According to DFT (PBE), Ga$_2$InO$_6$Sc in P$\bar{3}$m1, trigonal has an elastic constant C13 of 124.3 GPa, an elastic constant C33 of 249.7 GPa, an elastic constant C44 of 93.91 GPa, a Poisson's ratio (Hill average) of 0.307, a longitudinal speed of sound in a polycrystal of 7.021 km/s and a transverse speed of sound in a polycrystal of 3.706 km/s.
At the DFT (PBE) level, B$_2$NP in P3m1, trigonal shows an elastic constant C13 of 55.28 GPa, an elastic constant C33 of 643.7 GPa, an elastic constant C44 of 166.6 GPa, a Poisson's ratio (Hill average) of 0.164, a Vickers hardness (empirical estimate) of 27.98 GPa and a longitudinal speed of sound in a polycrystal of 12.15 km/s.
According to DFT (PBE), AlC$_2$Hf in P4/mmm, tetragonal has an elastic constant C13 of 109.5 GPa, an elastic constant C33 of 344.1 GPa, an elastic constant C44 of 82.00 GPa, a Poisson's ratio (Hill average) of 0.272, a longitudinal speed of sound in a polycrystal of 6.435 km/s and a transverse speed of sound in a polycrystal of 3.599 km/s.
At the DFT (PBE) level, chalcopyrite P$_2$SnZn shows an elastic constant C13 of 47.34 GPa, an elastic constant C33 of 101.6 GPa, an elastic constant C44 of 50.79 GPa, a Poisson's ratio (Hill average) of 0.250, a longitudinal speed of sound in a polycrystal of 5.156 km/s and a transverse speed of sound in a polycrystal of 2.978 km/s.